[PBEsol] Co2Cu2Al in #44: electronic density of states near the Fermi level (within about 0.2 eV) = 0.663 states/eV per atom, spin polarization near EF = -39.66 %, largest local magnetic moment (spin contribution) = 1.520 μB
[LDA] (110)-oriented rock salt YN surface in #225, slab thickness = 5.1 Å (remark: doubtful: it includes the strain energy of another functional's geometry): γ_surf = 2.91 J m-2
[optB88-vdW] (001)-oriented ZrTi4N5 surface in #71, slab thickness = 7.6 Å (remark: doubtful: it includes the strain energy of another functional's geometry): γ_surf = 3.08 J m-2
[HSE06] SnO2, (001) surface slab, around 8 angstroms thick, outermost tin swapped out for vanadium: electron affinity (EA) = 4.24 eV
[MACE-MPA-0 (machine-learned potential)] (10-10)-oriented AlN surface, slab thickness = 13.5 Å: γ_surf = 2.01 J m-2
[PBEsol] (11-20)-oriented Li2Ag2Cl3Br surface in #160, slab thickness = 9.5 Å: IP = 6.24 eV
[PBE+D3(BJ)] S in #154, As at a substitutional site (AsS), on 1 of 27 sublattice sites: total spin moment ms of the cell = 1 μB, largest local magnetic moment (spin contribution) = 0.684 μB
[PBE+D3(BJ)] CdI2-type CoO2, 2D slab, 3 monolayers: energy of cleavage = 0.34 J m-2
[PBE+D3(BJ)] Hf3S4Se2 in Cm, sheet, 1 layer: orientationally averaged effective hole mass (harmonic average) = 0.216 m0
[LDA] Co, (0001) surface slab, around 10 angstroms thick, outermost cobalt swapped out for nickel: electronic density of states near the Fermi level (within about 0.2 eV) = 1.220 states/eV per atom, spin polarization near EF = -71.11 %, largest local magnetic moment (spin contribution) = 1.577 μB
[PET-OMat-S+D3(BJ) (machine-learned potential)] WMoSSe3 in Pmn21, sheet, 1 layer: ΔHf = -0.61 eV per atom
[RPBE] LiAuSn, (10-10) surface slab, around 8 angstroms thick, outermost tin swapped out for antimony (remark: doubtful): work function = 4.28 eV